Calculated properties

formula; space group; system; theory; remark; energy of formation [eV]
K2Te5; C2/m; neutral potassium vacancy (V(K)), 28-atom cell, K-rich; PET-OMat-S (machine-learned potential); -; 2.2
TiCu5; F-43m; neutral antisite titanium on the copper sublattice (Ti(Cu)) (16-fold site), 24-atom cell, Cu-rich; DFT (LDA); doubtful: it includes the strain energy of another functional's geometry; 0.1
Mo9Pt2Ag; P2/m; neutral antisite silver on the platinum sublattice (Ag(Pt)), 24-atom cell, from the pure elements; DFT-PBEsol; -; 2.0
Y3Sc3IrTe2; P31m; neutral nitrogen interstitial (N(i)), 27-atom cell, from the pure elements; DFT-r2SCAN; -; -2.8
TaNb2SiC4; P3m1; neutral tantalum vacancy (V(Ta)), 32-atom cell, from the pure elements; DFT-r2SCAN; -; 4.0
Sn2Ge3SiN8; R3m; neutral hydrogen interstitial (H(i)), 28-atom cell, from the pure elements; AM05; doubtful: it includes the strain energy of another functional's geometry; 1.3
CsNaHgTe2; C2/m; neutral mercury vacancy (V(Hg)), 30-atom cell, from the pure elements; DFT-HSE06; doubtful: it includes the strain energy of another functional's geometry; 2.1
double perovskite Sm2MnNiO6; -; neutral antisite nickel on the manganese sublattice (Ni(Mn)), 40-atom cell, from the pure elements; DFT-PBEsol; -; 2.9
Sc4CNO2; I4/mmm; neutral scandium vacancy (V(Sc)) (next to 2 C, 2 N and 2 O), 40-atom cell, from the pure elements; DFT (LDA); doubtful: it includes the strain energy of another functional's geometry; 6.2
Mg4RhCu3; P4/mmm; neutral antisite rhodium on the copper sublattice (Rh(Cu)) (site 1 of 3), 32-atom cell, from the pure elements; DFT-r2SCAN; -; -1.1
IrPt2Al3; I4/mmm; neutral aluminum vacancy (V(Al)) (next to 4 Al, 4 Ir and 4 Pt), 24-atom cell, from the pure elements; OFR2; doubtful: it includes the strain energy of another functional's geometry; 1.9
In4Al4As5Sb3; Cm; neutral antisite aluminum on the arsenic sublattice (Al(As)) (site 3 of 5), 32-atom cell, from the pure elements; DFT-HSE06; doubtful: it includes the strain energy of another functional's geometry; 2.4
HfTiPt2Se8; P2/m; neutral platinum vacancy (V(Pt)) (site 1 of 2), 24-atom cell, from the pure elements; MS-B86bl; doubtful: it includes the strain energy of another functional's geometry; 3.3
RaSnF6; R-3; neutral fluorine vacancy (V(F)), 24-atom cell, from the pure elements; r²SCAN+D3(BJ); -; 5.0
BaMg9Al3; P-1; neutral magnesium self-interstitial (Mg(i)), 26-atom cell, from the pure elements; DFT-HSE06; doubtful: it includes the strain energy of another functional's geometry; 1.6
Y3Pd2In3; P31m; neutral yttrium vacancy (V(Y)), 24-atom cell, from the pure elements; DFT-PBEsol; -; 3.1
RbZn2BO3Br2; R32; neutral bromine vacancy (V(Br)), 36-atom cell, from the pure elements; DFT-PBEsol; -; 3.7
PtSeTe; P-3m1; neutral Te-on-Pt antisite (next to 3 Se and 3 Te), 36-atom cell, from the pure elements; HSE06+D3(BJ); doubtful: it includes the strain energy of another functional's geometry; 1.7
MgCd4Se2Te3; Cm; neutral Se-on-Te antisite (next to 3 Cd and 1 Mg), 30-atom cell, from the pure elements; DFT-HSE06; -; -0.4
Sr3AlO; Pm-3m; neutral aluminum vacancy (V(Al)), 40-atom cell, from the pure elements; DFT-r2SCAN; -; 0.8
InGa3Al2As6; Pm; neutral antisite indium on the gallium sublattice (In(Ga)) (site 1 of 3), 48-atom cell, from the pure elements; optB88-vdW; doubtful: it includes the strain energy of another functional's geometry; 0.4
BaSrAu4; P6/mmm; neutral antisite strontium on the barium sublattice (Sr(Ba)), 24-atom cell, from the pure elements; DFT-r2SCAN; -; 0.2
CrAl2; Cmcm; neutral aluminum vacancy (V(Al)) (next to 10 Al and 4 Cr), 48-atom cell, Cr-rich; AM05; doubtful: it includes the strain energy of another functional's geometry; 1.4
Ti2Ir; I4/mmm; neutral Ti vacancy, 27-atom cell, Ir-rich; DFT-r2SCAN; -; 2.7